Simulation summary

1. cubic AlNaCs₂Cl₆ in Fm-3m, (001) in-plane biaxial strain of -3%: DFT (PBEsol) calculated smallest valence-to-conduction band gap at the same k-point 4.104 eV
2. Mg3AsH3 in Pm-3m: hybrid DFT (HSE06) calculated smallest valence-to-conduction band gap at the same k-point 3.131 eV